Calculated properties

crystal & symmetry & case & functional & remark & result \\
\hline
BaCd$_3$O$_4$ (barium cadmium oxide) & Pm$\bar{3}$m & - & MACE-MPA-0 (machine-learned potential) & - & average volume per atom 16 A^3/atom \\
EuGaAl$_2$As (europium gallium aluminum arsenide) & P3m1 & (11$\bar{2}$0) face, 4.2 Å thin film & PBEsol & - & maximum spin magnetic moment on a single atom 6.761 Bohr magnetons \\
In$_3$Al$_2$P$_2$As$_3$ & Cm & (010) face, 8.3 Å thin film & HSE06@PBE & - & ionisation energy 5.7 eV \\
intermetallic Y$_3$Pd$_4$ & R$\bar{3}$ & - & PBE & - & density of states N(E) averaged over approximately E$_F$ ± 0.4 eV 0.523 states/eV per atom \\
CdSe & - & (10-10) film, about 15 Å thick & PBE+D3(BJ) & - & ionisation energy 5.7 eV \\
GaAl$_2$P$_3$ (gallium aluminum phosphide) & P3m1 & (11$\bar{2}$0) face, 7.7 Å thin film & optB88-vdW & - & ionisation energy 5.8 eV \\
intermetallic Na$_2$Ga$_3$ & I4/mmm & - & LDA & - & calculated density 3.881 g/cc; average nearest-neighbour interatomic distance 2.690 Å; unit cell dimension a 5.848 Å; c 12.77 Å; mean Na NN distance 3.036 Å \\
intermetallic Pt$_3$NiAl$_4$ & R3 & point defect $\mathrm{V_{Ni}}^{×}$, -0.5% biaxial strain in the (0001) plane (cubic {111}), 32-atom supercell & PBEsol & doubtful & density of states N(E) averaged over approximately E$_F$ ± 0.4 eV 0.205 states/eV per atom \\